At the LDA level, HfSiC₂ (No. 156) (remark: doubtful) shows a mean clamped-ion dielectric constant of 12.18 and a long-wavelength index of refraction (isotropic average) of 3.490.
At the PBE+D3(BJ) level, InGaNAs(112̄0) surface (No. 156) (5.7 Å thick) shows a computed band gap of 0.42 eV.
According to PBEsol, C_Ge (q = 0) (site 1 of 2) in Si₂CGe (No. 156) (32-atom host supercell) has an average outward breathing displacement of the defect's nearest neighbours of -0.379 Å and a greatest distance moved by any host atom of 0.955 Å.
According to PBE, Mg_In in InFe₃O₆ (No. 146) (sublattice concentration 1/4) has a net spin magnetisation per cell of 19 μB and a maximum local spin moment of 3.652 μB.
According to PBEsol, Al_Mn (q = 0) in C38-type manganese aluminum germanide (24-atom host supercell) has an average outward breathing displacement of the defect's nearest neighbours of 0.039 Å and a greatest distance moved by any host atom of 0.155 Å.
According to r2SCAN+D3(BJ), a (001) slab of CaMgSi (calcium magnesium silicide) (No. 62) (16.5 Å thick) has a CBM depth below vacuum of 2.38 eV.
In the lab, GaP (F-43m) shows a band gap of 2.26 eV (zinc blende, indirect). According to HSE06@PBE, GaP (gallium(III) phosphide) has a computed band gap of 2.25 eV.
According to r2SCAN, C substituting for N (site 3 of 3) in HfZr3N4 (Pmmm) (1 in 16) has a density of states within about 0.4 eV of the Fermi energy of 0.300 states/eV per atom.
According to r2SCAN, perovskite calcium ruthenium trioxide(100) surface (11.1 Å thick) has an average nearest-neighbor distance of 2.016 Å, a slab thickness d between the centres of the outermost atoms of 10.25 Å and a minimum atomic pair distance r_min of 1.829 Å.
At the PBEsol level, MnFeNiPt₅ (No. 71) shows an average volume per atom of 13.9 Å³ per atom.
According to PBEsol, HgZnSSe(112̄0) surface (No. 160) (4.1 Å thick) has a VBM depth below vacuum of 5.70 eV.
At the PBE level, FePb₂TaO₆ (No. 225) shows a magnetization M of 0.50 μB/atom.
At the SevenNet-0 (machine-learned potential) level, S_O (site 4 of 6) in CdZn₅O₆ (No. 156) (sublattice concentration 1/24) shows a substitution energy E_sub of 2.02 eV.
According to PBE+D3(BJ), TiAsCl (No. 156) has an average volume per atom of 20.3 Å³ per atom.
At the PBE level, a (001) film of MoGe2 (about 12 Å thick, with Al for the outermost Ge) shows an E_vac − EF of 3.49 eV.
At the PBE level, N_S (4-fold site) in covellite cupric sulfide (dopant: N, 16.7%) shows a density of states within about 0.4 eV of the Fermi energy of 0.360 states/eV per atom.